DFT results

1. orthorhombic Rb2PtSe2 (space group Immm): PBEsol static dielectric constant ε0 9.7
2. orthorhombic ordered Sc0.8In0.2N (space group Immm): PBEsol (remark: doubtful) static dielectric constant ε0 46.7
3. monoclinic Cs2AuCuSe2 (space group C2/m): r2SCAN static dielectric constant ε0 7.2
4. BaCaBiSbO6 (space group R3): PBEsol static dielectric constant ε0 24.3
5. monoclinic In2SnI4 (space group C2/m): PBEsol static dielectric constant ε0 21.0
6. cubic Na2TiTeO6 (space group Fm-3m): PBEsol static dielectric constant ε0 49.1
7. tetragonal ordered RbNaSe0.5Te0.5 (space group P4mm), at the lattice parameters of K2Na2SeTe: r2SCAN static dielectric constant ε0 6.9
8. cubic ordered Sr0.25Ca0.75Cl2 (space group Pm-3m): PBEsol static dielectric constant ε0 9.6
9. tetragonal ordered Rb2S0.5Se0.5 (space group P4/mmm), -1% (001) biaxial strain: GAM static dielectric constant ε0 6.2
10. tetragonal K2CdGeSe4 (space group I-42m): r2SCAN static dielectric constant ε0 8.8
11. hexagonal SrZnOS (space group P6_3mc): PBEsol static dielectric constant ε0 10.7
12. cubic Ba3GeO5 (space group P-43m): PBEsol static dielectric constant ε0 17.1